[BEEF-vdW] Hf2Mo2C3N [No. 47]: energy of formation = -0.56 eV/atom
[PET-MAD-S 1.6+D3(BJ) (machine-learned potential)] Zn6Te5S [No. 8]: volume = 26.3 Å³/atom
[PBEsol] TaMoAs2 [No. 44]: bulk modulus = 197 GPa
[HSE06] La3Zn2Ga [No. 123], -1.5% (100) biaxial strain: density of states within about 0.2 eV of the Fermi level = 0.905 states/eV per atom, energy relative to the unstrained cell = 2.568 meV/atom, mean in-plane stress, positive in tension = -0.989 GPa
[PBEsol] LuCoH6 [No. 166]: volume = 6.7 Å³/atom
[MACE-MPA-0 (machine-learned potential)] Ga3AlSbAs3 [No. 6] (remark: without LO-TO splitting): top optical phonon = 312 cm-1
[LDA] Ag4SnSb [No. 123], +1.5% (110) biaxial strain (remark: doubtful): energy relative to the unstrained cell = 4.205 meV/atom
[PET-OMat-S (machine-learned potential)] Mg6HfO8 [No. 225]: shear modulus (Hill average) = 85.32 GPa, Young's modulus (Hill average) = 208.8 GPa, elastic constant C11 = 204.9 GPa, elastic constant C12 = 86.25 GPa, elastic constant C44 = 108.8 GPa, Poisson's ratio (Hill average) = 0.223
[LDA] MgIn2Se4 [No. 121] (remark: doubtful): static permittivity = 10.6
[AM05] Li2MoOF5 [No. 8]: largest spin moment on one atom = 0.892 μB
[r2SCAN] Mg4CuGa [No. 97]: lattice constant a = 6.616 Å, lattice constant c = 5.174 Å, density = 3.381 g/cm³, mean distance to the nearest neighbour = 2.725 Å
[r2SCAN] La3As2S [No. 164]: volume = 28.4 Å³/atom
[vdW-DF-cx] Mn2FePb [No. 123]: calculated band gap = 0.00 eV
[SevenNet-0 (machine-learned potential)] Ti4MoCu3 [No. 99]: lowest optical phonon at the zone centre (negative if imaginary) = -27.69 cm⁻¹
[optB88-vdW] Co3Al2 [R-3m]: density of states within about 0.2 eV of the Fermi level = 1.180 states/eV per atom, spin polarisation near the Fermi level = -71.13 %, largest spin moment on one atom = 0.909 μB
[rev-vdW-DF2] W2Al2S7O [No. 44] (remark: doubtful): density of states within about 0.4 eV of the Fermi level = 0.283 states/eV per atom